diamond-cubic germanium, (N$_{Ge}$–O$_{i}$) defect complex, net spin 0 μB at charge +1 and 1 μB at charge 0
functional: DFT-HSE06
mass-weighted displacement ΔQ between charge states +1 and 0: 5.89 amu^½ Å
peak atomic displacement for the +1/0 charge-state pair: 0.54 angstrom